1. CoCuAl intermetallic, slab cut parallel to the (100) plane, about 7 Å thick, with In for the outermost Al: PBE mean distance to the nearest neighbour 2.497 Å, height between the outermost atoms 6.520 Å, distance from a replaced site to the nearest atom of the rest of the film 2.689 Å
2. beta-trigermanium tetranitride (space group P63/m): LDA calculated band gap 2.26 eV
3. ordered MnSe0.5Te0.5 (space group Cm), neutral V_{Se}, 32-atom cell: r2SCAN+rVV10 net spin moment of the cell 0.000 μB, largest spin moment on one atom 4.403 μB
4. disodium metasilicate (space group Cm), neutral V_{O} (4-fold site), 36-atom cell, from the pure elements: r2SCAN defect formation energy 6.18 eV
5. Pt2CuAl6 (space group I4/mmm): r2SCAN energy of formation -0.72 eV per atom
6. ordered Cd0.2Zn0.8S0.8Te0.2 (space group Cm), neutral Te_{S} (site 4 of 4), 30-atom cell, from the pure elements: PBEsol (remark: doubtful: it includes the strain energy of another functional's geometry) defect formation energy 0.47 eV
7. beta-GaAlO3 (space group C2/m), (100) surface, 11.8 Å film: PBE electron affinity 3.85 eV
8. ferroelectric LiNbO3 (space group R3c), (11-20) surface, 7.8 Å film: PBE mean distance to the nearest neighbour 1.879 Å, distance between the film's outermost nuclei 8.143 Å, shortest distance between two atoms 1.767 Å